Computed values

Nb6AlSi2C3 in Cmcm by WC (remark: doubtful: it includes the strain energy of another functional's geometry) => heat of formation -0.61 eV per atom